First-principles data

Compound  Space group  Case  Method  Remark  Result
chalcopyrite CuInSe2  I-42d  at 1 GPa  DFT-PBE  -  change in volume -1.777 %
Ge7Si  Cmm2, no. 35  -  DFT (r2SCAN)  -  longest distance from Ge to its first shell of neighbours 2.471 Å
GaInN2  P3m1, no. 156  -  DFT-PBEsol  -  elastic constant C33 309.2 GPa; elastic constant C44 60.14 GPa; Poisson's ratio (Hill average) 0.299; Vickers hardness (empirical estimate) 10.80 GPa; longitudinal speed of sound in a polycrystal 6.151 km/s; transverse speed of sound in a polycrystal 3.295 km/s
EuIrGe3  I4mm  -  PET-OMat-S (machine-learned potential)  -  energy of formation -0.59 eV/atom
FeGeSi  Cmmm, no. 65  -  DFT-PBEsol  -  lattice constant a 4.795 Å; lattice constant b 8.041 Å; lattice constant c 8.076 Å; density 6.678 g/cm³; mean distance to the nearest neighbour 2.432 Å; shortest distance from Fe to its first shell of neighbours 2.398 Å
Ga4InP2Sb3  R3m, no. 160  (0001) plane strained biaxially by -0.75%  PET-OMat-S (machine-learned potential)  -  volume 27.1 Å³/atom
In3GaSe2S2  P3m1  -  PBE+D3(BJ)  -  lattice constant a 3.885 Å; lattice constant c 16.31 Å; density 4.956 g/cm³; mean distance to the nearest neighbour 2.552 Å; shortest distance from Se to its first shell of neighbours 2.513 Å; longest distance from Se to its first shell of neighbours 2.627 Å
GeSiO4  Pmn21, no. 31  (001) plane strained biaxially by +1.6%  rigid-ion Morse (force field)  -  energy relative to the unstrained cell 7.707 meV/atom; mean in-plane stress, positive in tension 8.590 GPa
Nb5C6  P63/mcm, no. 193  -  SevenNet-l3i5 (machine-learned potential)  -  shear modulus (Hill average) 108.0 GPa; Young's modulus (Hill average) 278.9 GPa; elastic constant C11 357.0 GPa; elastic constant C12 146.4 GPa; elastic constant C13 154.6 GPa; elastic constant C33 373.3 GPa
InCuC2O6  R-3, no. 148  (0001) plane strained biaxially by +1.5%  DFT-PBE  -  volume 11.1 Å³/atom
HfBe5  P6/mmm, no. 191  -  DFT-PBE  -  density of states within about 0.2 eV of the Fermi level 0.229 states/eV per atom
VSeTe  -  free-standing 2D crystal, uniaxial strain of +3% in the sheet plane, transverse to the shortest primitive vector, no Poisson relaxation  DFT-PBEsol  doubtful  work function 5.29 eV